Simulation summary

trigonal ordered SnS1.5Se0.5 [P3m1, trigonal], S-site As (site 3 of 3), 1/12 substitution
functional: r2SCAN+D3(BJ)
remark: doubtful: it includes the strain energy of another functional's geometry
substitution energy E_sub: 2.04 eV

zinc-blende Si0.5Ge0.5, Ge-site P, 1/16 substitution
functional: GGA-PBEsol
substitution energy E_sub: 0.35 eV

tetragonal YC2 [I4/mmm], Sc substituting for Y, 1 in 8
functional: MACE-MPA-0 (machine-learned potential)
substitution energy E_sub: 0.44 eV

trigonal Mg3S2Te [P3m1, trigonal], Mg-site Zn (next to 1 S and 3 Te), 1/12 substitution
functional: GGA-PBE
substitution energy E_sub: 0.79 eV